DFT results

1. trigonal MoTaS<sub>3</sub>Te [P3m1]: rVV10 second-order elastic constant C<sub>44</sub> 9.51 GPa, largest local magnetic moment (spin contribution) 0.278 μ_B, Poisson's ratio (Voigt–Reuss–Hill average) 0.298
2. CaZrO3 [R3c]: rigid-ion Morse (force field) second-order elastic constant C<sub>44</sub> 111.9 GPa, Poisson's ratio (Voigt–Reuss–Hill average) 0.295, polycrystalline P-wave velocity 8.202 km s⁻¹, isotropic aggregate V<sub>S</sub> 4.424 km s⁻¹, Debye temperature Θ<sub>D</sub> from the average sound velocity 620.6 K
3. tetragonal Rh<sub>4</sub>NbTa<sub>3</sub> [I4/mmm]: PET-OMat-S (machine-learned potential) second-order elastic constant C<sub>44</sub> 98.93 GPa, Poisson's ratio (Voigt–Reuss–Hill average) 0.360, polycrystalline P-wave velocity 4.806 km s⁻¹, isotropic aggregate V<sub>S</sub> 2.249 km s⁻¹, Debye temperature Θ<sub>D</sub> from the average sound velocity 299.5 K
4. As4Se3 [R-3m]: rVV10 second-order elastic constant C<sub>44</sub> 28.61 GPa, Poisson's ratio (Voigt–Reuss–Hill average) 0.252
5. tetragonal Pt<sub>2</sub>BaB<sub>2</sub>C [I4/mmm]: PET-OMat-S (machine-learned potential) second-order elastic constant C<sub>44</sub> 61.12 GPa, Poisson's ratio (Voigt–Reuss–Hill average) 0.354, polycrystalline P-wave velocity 4.590 km s⁻¹, isotropic aggregate V<sub>S</sub> 2.182 km s⁻¹, Debye temperature Θ<sub>D</sub> from the average sound velocity 300.4 K
6. rhombohedral ZnSb<sub>2</sub>Se [R3m]: rVV10 second-order elastic constant C<sub>44</sub> 10.78 GPa, Poisson's ratio (Voigt–Reuss–Hill average) 0.293
7. BaScSb [P4/nmm]: PET-OMat-S (machine-learned potential) second-order elastic constant C<sub>44</sub> 13.23 GPa, Poisson's ratio (Voigt–Reuss–Hill average) 0.265, polycrystalline P-wave velocity 3.027 km s⁻¹, isotropic aggregate V<sub>S</sub> 1.712 km s⁻¹, Debye temperature Θ<sub>D</sub> from the average sound velocity 175.4 K
8. Hf3VCN3 [I4mm]: PET-OMat-S (machine-learned potential) (remark: not the ground state) second-order elastic constant C<sub>44</sub> 130.6 GPa, Poisson's ratio (Voigt–Reuss–Hill average) 0.241, polycrystalline P-wave velocity 6.147 km s⁻¹, isotropic aggregate V<sub>S</sub> 3.592 km s⁻¹, Debye temperature Θ<sub>D</sub> from the average sound velocity 527.2 K